According to r2SCAN meta-GGA, CoNi₃ (Pmm2, orthorhombic) has a ρλ product along the least favorable axis of 7.01 ×10⁻¹⁶ Ω m² and a transport spin polarization P_t of 57 %.

At the r2SCAN meta-GGA level, SrZnAl (P-6m2, hexagonal) shows a ρλ product along the least favorable axis of 20.5 ×10⁻¹⁶ Ω m².

According to r2SCAN meta-GGA, Zr4Pd3Pt (Pm) has a ρλ product along the least favorable axis of 23.8 ×10⁻¹⁶ Ω m².

At the r2SCAN meta-GGA level, Y4Co3Ge8 (Pmm2) shows a ρλ product along the least favorable axis of 90.7 ×10⁻¹⁶ Ω m².

According to r2SCAN+rVV10, ordered Y₃IrTe₁.₅Se₀.₅ (C2/m, monoclinic) has a ρλ product along the least favorable axis of 83.7 ×10⁻¹⁶ Ω m².

At the r2SCAN meta-GGA level, Ni₃Zn₃Ge (R-3m, rhombohedral) shows a ρλ product along the least favorable axis of 10.7 ×10⁻¹⁶ Ω m².

At the r2SCAN meta-GGA level, Sr4Pd5ZnP6 (Immm) shows a ρλ product along the least favorable axis of 44.8 ×10⁻¹⁶ Ω m².

According to r2SCAN meta-GGA, SrCoIrB₂ (I-4m2, tetragonal) has a ρλ product along the least favorable axis of 67.8 ×10⁻¹⁶ Ω m².

At the r2SCAN meta-GGA level, Hf2V3Ge4 (P21/c) shows a ρλ product along the least favorable axis of 22.1 ×10⁻¹⁶ Ω m².

At the r2SCAN meta-GGA level, Cr₃FeAl₂ (P4mm, tetragonal) shows a ρλ product along the least favorable axis of 41.4 ×10⁻¹⁶ Ω m² and a transport spin polarization P_t of -21 %.

At the r2SCAN meta-GGA level, Mg3ZrRh3 (Cmmm) shows a ρλ product along the least favorable axis of 24.5 ×10⁻¹⁶ Ω m².

At the r2SCAN meta-GGA level, PdPt₂Ga₆ (P-3m1, trigonal) shows a ρλ product along the least favorable axis of 9.62 ×10⁻¹⁶ Ω m².

At the r2SCAN+rVV10 level, Ba₂CuZrS₅ (Cmc2₁, orthorhombic) shows a ρλ product along the least favorable axis of 721 ×10⁻¹⁶ Ω m².

At the r2SCAN meta-GGA level, Sc2Mo4Si5 (Ibam) shows a ρλ product along the least favorable axis of 51.3 ×10⁻¹⁶ Ω m².

According to r2SCAN meta-GGA, LaPt₂Al₉ (I4₁/amd, tetragonal) has a ρλ product along the least favorable axis of 40.9 ×10⁻¹⁶ Ω m².

At the r2SCAN meta-GGA level, Mn₄Fe₂P₃ (Amm2, orthorhombic) shows a ρλ product along the least favorable axis of 24.4 ×10⁻¹⁶ Ω m² and a transport spin polarization P_t of 30 %.

At the r2SCAN meta-GGA level, SrLaAuSi₃ (Fmmm, orthorhombic) shows a ρλ product along the least favorable axis of 37.8 ×10⁻¹⁶ Ω m².

At the r2SCAN meta-GGA level, Pt4B (R-3m) shows a ρλ product along the least favorable axis of 15.0 ×10⁻¹⁶ Ω m².

According to r2SCAN meta-GGA, ScCuZn (P-6m2, hexagonal) has a ρλ product along the least favorable axis of 14.5 ×10⁻¹⁶ Ω m².

According to r2SCAN meta-GGA, CaPd₁₂ (P6/mmm, hexagonal) has a ρλ product along the least favorable axis of 10.7 ×10⁻¹⁶ Ω m².

According to r2SCAN+rVV10, Sr₂Pd₂Bi (C2/c, monoclinic) has a ρλ product along the least favorable axis of 48.7 ×10⁻¹⁶ Ω m².

At the r2SCAN meta-GGA level, Sc₃AgGa₃ (C2/m, monoclinic) shows a ρλ product along the least favorable axis of 30.6 ×10⁻¹⁶ Ω m² and a transport spin polarization P_t of 7 %.

At the r2SCAN meta-GGA level, Ag₂Zn₆Ga₃ (P-1, triclinic) shows a ρλ product along the least favorable axis of 15.8 ×10⁻¹⁶ Ω m².

According to r2SCAN meta-GGA, FePd₄Ag (Pmmm, orthorhombic) has a ρλ product along the least favorable axis of 16.3 ×10⁻¹⁶ Ω m² and a transport spin polarization P_t of 41 %.

According to r2SCAN meta-GGA, Y₂Ti₂Si₂C (I4/mmm, tetragonal) has a ρλ product along the least favorable axis of 37.3 ×10⁻¹⁶ Ω m² and a transport spin polarization P_t of 55 %.

According to r2SCAN meta-GGA, Ca3Cu8Zn (R3m) has a ρλ product along the least favorable axis of 20.9 ×10⁻¹⁶ Ω m².

At the r2SCAN meta-GGA level, Ca₂In₅Sn (Pbam, orthorhombic) shows a ρλ product along the least favorable axis of 12.9 ×10⁻¹⁶ Ω m².

According to r2SCAN meta-GGA, Ca6CuIn5 (Cmmm) has a ρλ product along the least favorable axis of 17.8 ×10⁻¹⁶ Ω m².

At the r2SCAN meta-GGA level, Ru₂ZnB (Cmcm, orthorhombic) shows a ρλ product along the least favorable axis of 30.4 ×10⁻¹⁶ Ω m².

According to r2SCAN meta-GGA, Au₃In₂Sn (P2₁/m, monoclinic) has a ρλ product along the least favorable axis of 14.1 ×10⁻¹⁶ Ω m².

At the r2SCAN meta-GGA level, Ca2ScZrO6 (P21/c) shows a ρλ product along the least favorable axis of 69.6 ×10⁻¹⁶ Ω m² and a transport spin polarization P_t of -100 %.

At the r2SCAN meta-GGA level, Sr3PdGa3Ge2 (P-62m) shows a ρλ product along the least favorable axis of 27.0 ×10⁻¹⁶ Ω m².